Simulation summary

KPdTe [Pmma]; r2SCAN+rVV10; ρ_calc 4.94 g cm⁻³; ΔE vs. competing phases 228 meV/atom; E_coh 3.18 eV atom⁻¹; electronic density of states at the Fermi level N(E_F) 0.62 per eV per atom
O3Pb2 [R-3]; an optimally tuned hybrid with spin-orbit coupling; calculated electronic band gap 2.8 eV
Au2BiSn2 [P63/mmc]; r2SCAN; bulk elastic modulus 77 GPa
Cu3NaO2 [Ibam]; r2SCAN; ρ_calc 5.35 g cm⁻³; E_coh 3.85 eV atom⁻¹
Br3NiRb [P63/mmc]; r2SCAN+U+rVV10; spin polarisation of the current along its most favourable direction 0.0 %; largest altermagnetic band splitting 0.00 eV; average altermagnetic spin splitting 0.000 eV; energy of the lowest non-altermagnetic order relative to the lowest altermagnetic order -2.7 meV per magnetic atom
Cu5Ge3La [Cmcm]; r2SCAN; formation energy per atom -0.3 eV atom⁻¹
AgBP4Si2 [I-42m]; HSEsol; formation energy per atom -0.2 eV atom⁻¹
Ba10Na6O28W5 [I-4]; HSE06; calculated electronic band gap 4.0 eV
O4SiTh [I41/amd]; r2SCAN+U+rVV10; ρ_calc 6.70 g cm⁻³; vs measured: density 6.668 g/cm³ (thorite, X-ray)
Br2CsIn [Pmc21]; r2SCAN+rVV10; net magnetization 0.0 μB/atom
LiLuO2 [I41/amd]; r2SCAN+rVV10; ρ_calc 7.62 g cm⁻³; ΔE vs. competing phases 7 meV/atom; E_coh 6.20 eV atom⁻¹
NaO6Pt3 [Cmmm]; r2SCAN; net magnetization 0.1 μB/atom
Al6Lu3Pt5 [Immm]; r2SCAN; net magnetization 0.0 μB/atom
NaS2Sm [P-3m1]; vdW-DF-cx (remark: 4f moments left out); net magnetization 0.0 μB/atom
Ba4BrI4N [I222]; HSE06, on r2SCAN+rVV10's cells; pressure coefficient dE_g/dp of the HSE06 bandgap -209 meV per GPa; HSE06 band gap volume deformation potential 3.74 eV
Co3CrH4O8 [P212121]; r2SCAN+rVV10; net magnetization 0.0 μB/atom
Bi5Ca4Li5Na2 [I-4]; r2SCAN; mean atomic volume 30 Å³ per atom
AlSc4Si4Zr [Amm2]; PBE; ρ_calc 3.66 g cm⁻³; electronic density of states at the Fermi level N(E_F) 0.59 per eV per atom
BeNi3U2 [P63/mmc]; r2SCAN; ρ_calc 13.15 g cm⁻³; ΔE vs. competing phases 85 meV/atom; E_coh 5.05 eV atom⁻¹; electronic density of states at the Fermi level N(E_F) 0.64 per eV per atom
Ag2Gd [I4/mmm]; r2SCAN; formation energy per atom -0.2 eV atom⁻¹
BaCa2I3Br3 [P21/m]; PBE; ρ_calc 2.67 g cm⁻³; ΔE vs. competing phases 40 meV/atom; E_coh 3.42 eV atom⁻¹
NiAs2O6 [P-31m]; r2SCAN; elastic shear modulus 97 GPa; Young modulus 245 GPa
Fe5O12V3 [R3]; r2SCAN+U; ρ_calc 5.10 g cm⁻³; ΔE vs. competing phases 16 meV/atom
Ti2Nb7Se [C2/m]; r2SCAN; mean atomic volume 18 Å³ per atom